{"formula": "Tl2PdHgF6", "sg": "C2/m", "xc": "SevenNet-l3i5 (machine-learned potential)", "remark": "without LO-TO splitting", "highest phonon wavenumber at q = 0 (without LO–TO splitting) [cm^-1]": 514}